In2Rb2As2O (C2/m)
functional: r2SCAN+rVV10
lowest phonon frequency among zone-center optical and cell-doubling modes (dispersion-corrected r2SCAN): 28 cm^-1